Calculated properties

r²SCAN + Boltzmann transport with electron-phonon scattering predicts that ZrCuSiP (space group P4/nmm) (remark: this method missed its lab check on Hall coefficients for a constant mean free path; so anisotropic that a polycrystal's value can lie far from the mean) has an ordinary Hall coefficient R<sub>0</sub> at 295 K in a weak field parallel to a (negative for electron-like carriers) of -8.68 ×10⁻¹⁰ m³/C, a low-field ordinary Hall coefficient R<sub>H</sub> at 295 K for B ∥ c of 3.90 ×10⁻¹⁰ m³/C, a direction-averaged ordinary low-field Hall coefficient R<sub>H</sub> at 295 K (negative for electrons) of -4.49 ×10⁻¹⁰ m³/C and a phonon-limited μ<sub>H</sub> at 295 K (from directional averages) of 29 cm2/V·s. RPBE predicts that Pd<sub>2</sub>Be (space group I4/mmm) (remark: not checked against measurements) has a combined area of the spin-up and spin-down Fermi surfaces of 32.7 Å⁻², a v<sub>F</sub> (Fermi-surface average) of 8.69 ×10⁵ m/s and a N(E<sub>F</sub>) of 0.329 states/(eV atom). optB88-vdW//r²SCAN+rVV10 gives diethyl disulfide adsorbed on amorphous SiO<sub>2</sub> with 4.1×10¹⁴ OH/cm² (supercell area of 1.45 nm²) (remark: not checked against measurements; one patch of a glass that a learned potential made; the slab has a lower form) an adsorption energy for molecular (undissociated) adsorption, negative if favourable of -1.28 eV. r²SCAN + T-matrix and Boltzmann transport predicts that Au<sub>Zn</sub> in ZnInGaO<sub>4</sub> (space group R3m) (orientationally averaged, ordered configuration, 1×10²⁰ cm⁻³ defects in the +1 charge state, without scattering by free carriers) (remark: this method missed its lab check on dopants that give free carriers; the defect's scattering is probably a little low; the real, disordered material conducts heat much less well) has a LTC at 300 K with the defect modelled solely by changes in interatomic force constants of 20.6 W/m-K. HSE06 on r²SCAN+rVV10 geometries predicts that (Al, Ta)-codoped t-HfO<sub>2</sub> (P42/nmc) with dopants on 6.25% and 6.25% of cation sites, respectively (-2% biaxial strain relative to the polar phase's (001) plane, lowest-energy orientation for this phase, one Hf<sub>28</sub>Al<sub>2</sub>Ta<sub>2</sub>O<sub>64</sub> SQS cell) (remark: not checked against measurements; the tetragonal cell is distorted, and is tetragonal only on average) has a theoretical energy gap (counting any defect levels) of 5.47 eV. ωB97M(2)//PBE0-D3(BJ) gives the gas-phase reaction InCl2(iPr-amd) → InCl2 + iPr-amd (iPr-amd: N,N'-diisopropylacetamidinato) (remark: not checked against measurements) a BDE_298 of 367.6 kJ mol⁻¹. transition-state theory on optB88-vdW//r²SCAN+rVV10 gives the reaction phenol → C6H5O* + H* (by C-H scission) on bare Mo(110) slab (supercell area 1.12 nm², p<sub>gas</sub> = 10 Pa) (remark: r2SCAN+rVV10 missed its lab check on sticking probabilities; with estimated vibrations) a log10 of the rate constant from the adsorbed state in s⁻¹ at 250 °C of 5.4. HSE06 on r²SCAN geometries predicts that an O atom (bonded to 3 In and 1 Zn at 1.99 to 2.27 Å) in a-InZnO (In:Zn = 1:2) (melt-quench model no. 2, without defects) (remark: such values missed their lab check; a learned potential made the glass; the sign means little, as η is near 1) has a ¹⁷O quadrupolar coupling constant C_Q of -1.86 MHz. ωB97M-V//r²SCAN+rVV10 gives GaEt3 adsorbed on fluorinated monoclinic HfO2(-111), with 18.3 F per nm² (0.76 intact molecules per nm²) (remark: not checked against measurements; the surface is metastable, as it has a lower form) a ΔE<sub>ads</sub> (negative means binding) of -0.82 eV. transition-state theory on r²SCAN+rVV10 predicts that the reaction SiH3(NSi2H6) → SiH3* + NSi2H6* on bare Cu(111) slab (supercell area 0.88 nm², p<sub>gas</sub> = 10 Pa) (remark: this method missed its lab check on sticking probabilities; the product can fall back, so it assumes a further step that takes 1 s; with estimated vibrations) has a log10 of the net rate per site in s⁻¹ at 150 °C, ignoring competing reactions of -5.4, a log10 of the net rate per site in s⁻¹ at 250 °C, ignoring competing reactions of -5.9, a log10 of the net rate per site in s⁻¹ at 350 °C, ignoring competing reactions of -7.4 and a log10 of the net rate per site in s⁻¹ at 450 °C, ignoring competing reactions of -8.4. rev-vdW-DF2 gives the reaction SiCl3OC(CH3)(CHC(CH3)(O))* → SiCl2OC(CH3)(CHC(CH3)(O))* + Cl* on Co/Si-terminated CoSi(100) (remark: not checked against measurements; a lower, chelated state may have been missed) a surface reaction energy ΔE, each adsorbate in its own cell of -1.19 eV. HISS gives oxygen vacancy with incorporated nitrogen near the interface between amorphous HfO<sub>2</sub> and the amorphous InGaZn<sub>4</sub>O<sub>7</sub> beneath it (within non-crystalline InGaZn<sub>4</sub>O<sub>7</sub>, 0.9 Å from interface no. 2) (remark: one site in one model; shallow levels aren't counted; includes a wider rearrangement of the stack) a stable charge state at the VBM of amorphous InGaZn<sub>4</sub>O<sub>7</sub> of 4 e and a stable charge state at the CBM of amorphous InGaZn<sub>4</sub>O<sub>7</sub> of -1 e. optB88-vdW//r²SCAN+rVV10 gives the reaction Ru(tmm)(CO)3 → Ru(tmm)(CO)2* + CO* (Ru(tmm)(CO)3 = tricarbonyl(trimethylenemethane)ruthenium) at a full inhibitor layer of benzenethiol (bound by PhSH → C6H5* + S* + ½ H2; 1.9 per nm²), less one molecule per cell, on bare Ru(0001) slab (supercell area of 1.57 nm²) (remark: not checked against measurements; from a constrained structure, not a true saddle) an apparent barrier (transition state vs. separated reactants) of -2.94 eV, a reaction barrier from the adsorbed state of 0.16 eV and a transition-state energy difference between the inhibited and uninhibited surfaces (inhibited − uninhibited, each at its best site) of 0.21 eV. r²SCAN predicts that Ga<sub>0.75</sub>Sc<sub>0.25</sub>N (wurtzite), B content 16.7% of cation sites (stress-free, one Ga<sub>28</sub>Sc<sub>12</sub>B<sub>8</sub>N<sub>48</sub> SQS, most favourable unconstrained ferroelectric reversal path identified in a cell of 48 f.u.) (remark: not checked against measurements) has a polarization switching barrier of 30.3 meV per formula unit. r²SCAN+rVV10 predicts that the reaction C4H12NOSi* + H2O → C4H13NOSi + OH* at a full inhibitor layer of bis(dimethylamino)dimethylsilane (bound by SiMe2(NMe2)2 + H* → SiC4H12N* + C2H7N; 3.1 per nm²) on amorphous Ta<sub>2</sub>O<sub>5</sub> with 4.7×10¹⁴ OH/cm² (supercell area of 1.27 nm²) (remark: this method missed its lab check on layers' densities and losses; one patch of a glass that a learned potential made; the slab has a lower form) has an E(adsorbed products) − E(separated reactants) of 0.49 eV, a ΔE<sub>rxn</sub> (separated reactants → separated products) of 1.19 eV and a desorption energy of the gaseous by-product of 0.71 eV. optB88-vdW//rev-vdW-DF2 predicts that W(CO)5 adsorbed on Si-terminated tetragonal WSi2(112) (remark: the same calculation in rev-vdW-DF2 missed its lab check) has a formation energy relative to W(s), CH<sub>4</sub>(g), H<sub>2</sub>O(g) and H<sub>2</sub>(g) of 7.88 eV.